When the reaction Mo(cht)(CO)3 → C10H7MoO3* + H* (by C-H scission, on the surface's metal atoms; Mo(cht)(CO)3 = tricarbonyl(cycloheptatriene)molybdenum) at a full inhibitor layer of acetylacetone (enol) (bound by Hacac → C5H7O2* + ½ H2; 3.4 per nm²), less one molecule per cell, on clean TiN(100) (cell footprint 1.78 nm², gas pressure set to 10 Pa) is calculated with transition-state theory on r2SCAN+rVV10 (remark: not checked against measurements; a product has no bond to the surface, and might desorb; an unconfirmed saddle; assumes that the H is carried off; with estimated vibrations), the log10 of the net rate per site in s⁻¹ at 150 °C, ignoring competing reactions is -21.9, the log10 of the net rate per site in s⁻¹ at 250 °C, ignoring competing reactions is -18.3 and the log10 of the net rate per site in s⁻¹ at 350 °C, ignoring competing reactions is -15.9.
When the reaction O-H* + SiH2I2 → O-SiHI2* + H2 at a full inhibitor layer of (dimethylamino)trimethylsilane (bound by SiMe3(NMe2) + H* → SiC3H9* + C2H7N; 2.8 per nm²) on amorphous SiO₂ with 4.1 OH/nm² (cell footprint 1.45 nm², gas pressure set to 10 Pa) is calculated with transition-state theory on optB88-vdW//r2SCAN+rVV10 (remark: not checked against measurements; one patch of a glass that a learned potential made; the slab has a lower form; with estimated vibrations), the log10 of the rate constant from the adsorbed state in s⁻¹ at 400 °C is -4.7.
When the reaction CoCp2 → Co(C5H5)* + C5H5* (CoCp2 = bis(cyclopentadienyl)cobalt) at a full inhibitor layer of acetic acid (bound by AcOH → C2H3O2* + ½ H2; 7.6 per nm²) on bare Ru(0001) (1.57 nm² cell, gas at 10 Pa) is calculated with transition-state theory on r2SCAN+rVV10 (remark: not checked against measurements; an inhibitor lifts off the surface, over an unknown barrier; from a constrained structure, not a true saddle; includes a rearrangement of the surface; the inhibitors move aside, over an unknown barrier; with estimated vibrations), the log10 of the pre-exponential factor for the reaction from the adsorbed state in s⁻¹ at 250 °C is 11.3 and the log10 of the rate constant from the adsorbed state in s⁻¹ at 250 °C is -34.9.
When aniline adsorbed on chlorinated monoclinic HfO2(-111), with 2.3 terminal Cl and 6.9 bridging Cl per nm² (1.31 nm² cell, gas at 10 Pa) is calculated with transition-state theory on rev-vdW-DF2//r2SCAN+rVV10 (remark: not checked against measurements; includes the strain of a crowded layer), the log10 of the equilibrium fractional coverage by the intact molecule at 250 °C, ignoring reactions is -8.1.
We ran rev-vdW-DF2//r2SCAN+rVV10 on MoCl5 adsorbed on a full inhibitor layer of butanethiol (bound by BuSH → C4H9S* + ½ H2; 5.6 per nm²), less one molecule per cell, on bare Cu(110) (1.08 nm² cell) (remark: not checked against measurements; it binds more strongly between the inhibitors; the adsorbed precursor is ionized, so this holds only at about one per cell) and found that its molecular adsorption energy, E(surface + molecule) − E(surface) − E(molecule) is -1.21 eV.
When the reaction MoOCl4 → MoCl4* + O* on clean TiC(100) (lateral cell area: 1.21 nm²) is calculated with rev-vdW-DF2//r2SCAN+rVV10 (remark: not checked against measurements), the reaction energy from the separated reactants to the adsorbed products, with the surface annealed is -3.98 eV.
We ran rev-vdW-DF2//r2SCAN+rVV10 on the reaction MoCl5 → MoCl4* + Cl* at a full inhibitor layer of butanethiol (bound by BuSH → C4H9S* + H*; 4.4 per nm²) on unpassivated (010)-oriented NiSi (Pnma axes, with b the smallest lattice constant) (lateral cell area: 1.13 nm²) (remark: not checked against measurements; the slab has a lower form) and found that its ΔETS (vs. separated reactants) is 0.35 eV.
When the initial uptake of bis(acetylacetonato)dioxomolybdenum with no inhibitor on Ru(0001) (bare) against a-Si₃N₄ terminated by NH₂ at 4.3 per nm² and NH at 4.3 per nm² (precursor partial pressure 10 Pa) is calculated with transition-state theory on r2SCAN+rVV10 (no better than guessing on published processes) (remark: this method missed its lab check on sticking probabilities; first steps on ideal surfaces, not a film's selectivity; one patch of a glass that a learned potential made; the slab has a lower form; this approach missed its lab check on selectivity; uptake on Ru(0001) may be too high; uptake on Si3N4 may be too low), the log10 uptake rate on Ru(0001) minus log10 uptake rate on Si₃N₄ at 150 °C is 1.2, the log10 uptake rate on Ru(0001) minus log10 uptake rate on Si₃N₄ at 250 °C is 2.2 and the log10 uptake rate on Ru(0001) minus log10 uptake rate on Si₃N₄ at 350 °C is 3.0.
When MoCl5 adsorbed on a full inhibitor layer of butanethiol (bound by BuSH → C4H9S* + ½ H2; 6.1 per nm²) on bare Co(0001) (1.47 nm² cell, gas at 10 Pa) is calculated with transition-state theory on optB88-vdW//r2SCAN+rVV10 (remark: not checked against measurements; the adsorbed precursor is ionized, so this holds only at about one per cell; with estimated vibrations), the log10 of the equilibrium fractional coverage by the intact molecule at 400 °C, ignoring reactions is -4.9.
We ran transition-state theory on optB88-vdW//r2SCAN+rVV10 on H2 adsorbed on Cu2O(100) with 5.6 bridging OH per nm² (a model of copper's native oxide), carrying the product of O-H* + MoO2(acac)2 → O-MoO2(acac)* + Hacac (cell footprint 1.43 nm², gas pressure set to 10 Pa) (remark: not checked against measurements; the precursor's own reaction is doubtful) and found that its log10 of the equilibrium fractional coverage by the intact molecule at 250 °C, ignoring reactions is -7.7.
When the reaction [C8H17S]* + MoO2Cl2 → Cl* + [C8H17S]MoO2Cl at a full inhibitor layer of 1-octanethiol (bound by OctSH → C8H17S* + ½ H2; 5.9 per nm²), less one molecule per cell, on Mo (110), bare (cell footprint 1.54 nm², gas pressure set to 10 Pa) is calculated with transition-state theory on rev-vdW-DF2//r2SCAN+rVV10 (remark: not checked against measurements; from a constrained structure, not a true saddle; the reference layer relaxed to a lower form; the top may be a constrained point on the way into the layer; with estimated vibrations), the log10 of the net rate per site in s⁻¹ at 250 °C, ignoring competing reactions is -11.7, the log10 of the net rate per site in s⁻¹ at 400 °C, ignoring competing reactions is -7.8 and the log10 of the net rate per site in s⁻¹ at 550 °C, ignoring competing reactions is -5.3.
When the reaction Ru(acac)2(CO)2 → RuC12H14O6* (in which its C bonds to the surface's O; Ru(acac)2(CO)2 = bis(acetylacetonato)dicarbonylruthenium) on hydroxylated monoclinic ZrO2(-111), with 4.5 bridging OH per nm² (1.33 nm² cell) is calculated with optB88-vdW//r2SCAN+rVV10 (remark: r2SCAN+rVV10 missed its lab check on barriers; crowded by its periodic images; includes a rearrangement of the surface; the adsorbed molecule has a nearly broken bond; the saddle may be that of another motion), the surface reaction barrier starting from the adsorbed state is 2.85 eV.